Simulation summary

We ran SG4 on FeB-type ZrSi (110) (8.3 Å slab) and found that its N(E) within ~0.2 eV of E_F is 0.493 states/eV per atom.

When the (010) surface of RhCu5 (space group C2/m) (7.3 Å film) is calculated with r²SCAN, the N(E) within ~0.2 eV of E_F is 0.489 states/eV per atom.

We ran r²SCAN on Co4PtNi2 (space group R3m) and found that its N(E) within ~0.2 eV of E_F is 0.958 states/eV per atom, its spin polarization ratio near the Fermi energy is -70.79 % and its maximum site-projected spin moment is 2.016 Bohr magnetons.

When ordered CoSn₀.₅Ge₀.₅ (001) (space group P2₁/c) (8.1 Å slab) is calculated with r²SCAN, the N(E) within ~0.2 eV of E_F is 0.975 states/eV per atom.

When the (010) surface of PdCrO4 (space group Cmmm) (9.5 Å film) is calculated with PBEsol, the N(E) within ~0.2 eV of E_F is 0.488 states/eV per atom, the spin polarization ratio near the Fermi energy is 38.29 % and the maximum site-projected spin moment is 1.076 Bohr magnetons.

We ran HSE06 on PtCuAl (11-20) (space group P-3m1) (8.5 Å slab) and found that its N(E) within ~0.2 eV of E_F is 0.278 states/eV per atom.

We ran r2SCAN+SOC on V₆Mo (100) (space group C2/m) (4.4 Å slab) and found that its N(E) within ~0.2 eV of E_F is 1.153 states/eV per atom.

When Ge₃C (100) (space group Imm2) (9.3 Å slab) is calculated with r²SCAN, the N(E) within ~0.2 eV of E_F is 0.345 states/eV per atom.

We ran r2SCAN+SOC on MgRh₂Zn₂ (space group P4/mbm) and found that its N(E) within ~0.2 eV of E_F is 0.318 states/eV per atom.

When BaNi₂Ge (11-20) (space group R-3m) (4.1 Å slab) is calculated with r²SCAN (remark: doubtful), the N(E) within ~0.2 eV of E_F is 0.444 states/eV per atom.

When FeCo₄ (0001) (space group R-3m) (8.0 Å slab) is calculated with BEEF-vdW, the N(E) within ~0.2 eV of E_F is 1.023 states/eV per atom, the spin polarization ratio near the Fermi energy is -69.99 % and the maximum site-projected spin moment is 2.655 Bohr magnetons.

We ran HSE06 on Ti₂Mo₃Si₄ (010) (space group P2₁/c) (13.2 Å slab) and found that its N(E) within ~0.2 eV of E_F is 0.425 states/eV per atom.

When a (010)-oriented film of AuSn₄ (thickness ≈ 12 Å, Sb substituted for the outermost Sn) is calculated with r²SCAN (remark: doubtful), the N(E) within ~0.2 eV of E_F is 0.588 states/eV per atom.

We ran HSE06 on the (110) surface of AuSb (space group Fm-3m) (6.0 Å film) and found that its N(E) within ~0.2 eV of E_F is 0.461 states/eV per atom.

We ran HSE06+D3(BJ) on a two-dimensional structure of NbTe₂ (space group P6₃/mmc) (2-layer) and found that its N(E) within ~0.2 eV of E_F is 0.661 states/eV per atom.

We ran PBEsol+SOC on the (100) surface of ZrMn2P2 (space group I4/mmm) (3.8 Å film) and found that its N(E) within ~0.2 eV of E_F is 0.856 states/eV per atom, its maximum site-projected spin moment is 0.657 Bohr magnetons and its magnitude of the largest atomic orbital magnetic moment is 0.001 Bohr magnetons.

When the (11-20) surface of ScZn2 (space group P6/mmm) (4.3 Å film) is calculated with LDA, the N(E) within ~0.2 eV of E_F is 1.218 states/eV per atom.

We ran r2SCAN+SOC on BaBi₃ (311) (space group Pm-3m) (9.1 Å slab) (remark: doubtful) and found that its N(E) within ~0.2 eV of E_F is 0.439 states/eV per atom.

When Ir₄Co₅ (110) (space group I4/mmm) (11.0 Å slab) is calculated with HSE06, the N(E) within ~0.2 eV of E_F is 0.452 states/eV per atom, the spin polarization ratio near the Fermi energy is 3.75 % and the maximum site-projected spin moment is 2.197 Bohr magnetons.

We ran r²SCAN on a (110) film of Ir2Co (about 9 Å thick ({100} on the underlying cubic axes), with Fe for the outermost Co) and found that its N(E) within ~0.2 eV of E_F is 1.210 states/eV per atom, its spin polarization ratio near the Fermi energy is 9.74 % and its maximum site-projected spin moment is 3.261 Bohr magnetons.

We ran HISS on Hg2CuTi-type Mn₂CoGa (110) (8.0 Å slab) and found that its N(E) within ~0.2 eV of E_F is 0.172 states/eV per atom, its spin polarization ratio near the Fermi energy is 21.41 % and its maximum site-projected spin moment is 4.096 Bohr magnetons.

When Ti₂Al (10-10) (space group P6₃/mmc) (15.6 Å slab) is calculated with HSE12s, the N(E) within ~0.2 eV of E_F is 0.828 states/eV per atom.

We ran PBEsol on a (101)-oriented film of BaMgAu (thickness ≈ 12 Å, indices referred to the ordered cell, Si substituted for the outermost Au) and found that its N(E) within ~0.2 eV of E_F is 0.685 states/eV per atom.

We ran HSE06 on the (10-10) surface of RuZn2Si (space group P63/mmc) (6.9 Å film) (remark: doubtful) and found that its N(E) within ~0.2 eV of E_F is 0.300 states/eV per atom.